Calculated properties

Q: What does MACE-MPA-0 (machine-learned potential) give for C4 Cr1 Mo3 in No. 44 (remark: without LO-TO splitting)?
A: The ω_max(Γ) is 579 cm⁻¹.

Task: estimate the HSE06 hybrid DFT result for the (0001) surface of Zn3 Zr1 in No. 194 (4.3 Å film) (remark: doubtful: it includes the strain energy of another functional's geometry).
Answer: specific surface energy 1.35 J/m2